{"formula": "Hf1 Pt2 Se8 Sn1", "sg": "No. 12", "xc": "LDA", "near-Fermi-level density of states (DOS, window half-width ≈ 0.4 eV) [states/eV per atom]": 0.220}